Calculated properties

SnSi3Ge4 (I-42m, no. 121) by r²SCAN => E_f 0.05 eV per atom
Au3Cu3Bi2 (Amm2) by GGA-PBE (remark: doubtful: it includes the strain energy of another functional's geometry) => E_f 0.13 eV per atom
KSb2 (C2/m, no. 12) by MACE-MPA-0 (machine-learned potential) => E_f -0.27 eV per atom
Co2CaNaF7 (Imma, no. 74) by PBE+U => E_f -3.00 eV per atom
InGa (R-3m) by RPBE => E_f 0.04 eV per atom
NbWTe4, sheet by rev-vdW-DF2 => E_f -0.14 eV per atom
MoNbCSi (P3m1, no. 156), P3m1 ordered phase, 57% dissimilar pairs by SevenNet-0 (machine-learned potential) => E_f -0.33 eV per atom
PtTiS3Se, 2D sheet by GGA-PBE => E_f -0.78 eV per atom
Ni2Te3O9 (P6_3/m, no. 176) by PBE+U => E_f -1.24 eV per atom
MnFePtNi (Pmmm) by GGA-PBE => E_f -0.14 eV per atom
ScZnAlO4 (R3m) by GGA-PBEsol => E_f -2.54 eV per atom
Ir2GeSi (P4/mmm, no. 123) by GGA-PBE (remark: doubtful: it includes the strain energy of another functional's geometry) => E_f -0.20 eV per atom
Hg2SSe (P3m1, no. 156) by PBEsol+D3 => E_f -0.22 eV per atom
SnPbSc2O6 (R3, no. 146) by MACE-MPA-0 (machine-learned potential) => E_f -2.56 eV per atom
Ni4GeSi3 (Pm, no. 6) by GGA-PBEsol => E_f -0.53 eV per atom
AlGaInP3 (Imm2, no. 44) by PET-MAD-S 1.6 (machine-learned potential) => E_f -0.52 eV per atom
SnTiS2Se2, 2D sheet by MACE-MPA-0 (machine-learned potential) => E_f -0.73 eV per atom
SnCu2MgTe4 (I-4, no. 82) by GGA-PBE => E_f -0.31 eV per atom
Mg5S4Se (R3m) by PET-OMat-S (machine-learned potential) => E_f -1.38 eV per atom
ZnMgO2 (Cm, no. 8), Cm ordered phase, 56% dissimilar pairs by WC => E_f -2.12 eV per atom
Na3PO4 (I-42m) by LDA => E_f -2.43 eV per atom; vs measured: Na3PO4 (P-421c): formation enthalpy -460 kcal/mol (298 K)
NdCoAs (Pnma) by GGA-PBE => E_f -0.77 eV per atom
MoP (P63/mmc) by r²SCAN (remark: doubtful) => E_f -0.68 eV per atom
SrCaZr2O6 (P4/mmm) by GGA-PBE => E_f -3.19 eV per atom
Mo3WS8 (Pmm2, no. 25) by rev-vdW-DF2 => E_f -1.02 eV per atom
BiS2 (P6_3/mmc, no. 194) by r2SCAN+D4 => E_f 0.00 eV per atom
PbFeO2 (P4/mmm) by r²SCAN => E_f -0.68 eV per atom
V2Ti2CN (I-4m2, no. 119) by PET-OMat-S (machine-learned potential) => E_f -0.80 eV per atom
Ge2Sb2SeTe4 (Cm) by GGA-PBE (remark: doubtful: it includes the strain energy of another functional's geometry) => E_f -0.07 eV per atom
theta-TaN by GGA-PBEsol => E_f -1.38 eV per atom; vs measured: TaN (hexagonal): formation enthalpy -251 kJ/mol (298 K)
HfGeSi2O8 (I-4m2, no. 119) by SevenNet-0 (machine-learned potential) => E_f -2.52 eV per atom
Zn5MgSe6 (Cm, no. 8) by MACE-MPA-0 (machine-learned potential) => E_f -0.81 eV per atom